| Compound | Case | Theory | Remark | Formation energy (reference phases: Co(s), CH4(g), H2O(g), H2(g)) [eV] |
|---|---|---|---|---|
| Co(CO) on the Al/Co-terminated (110) surface of CoAl at an initial AlCl coverage of 5.5 nm⁻² | 0.91 nm² cell | r2SCAN+rVV10//rev-vdW-DF2 | the same calculation in rev-vdW-DF2 missed its lab check on clean surfaces; the slab's lower magnetic state isn't used | 1.75 |